DFT results

With RPBE at r²SCAN's lattice, we obtain for C_{O}-Zr_{Ga} in β-Ga2O3 (q = -1, 6-coordinate Ga and 4-coordinate O sites, point group C1) an average C–Ga bond length over 2 bonds to the defect C of 1.892 Å.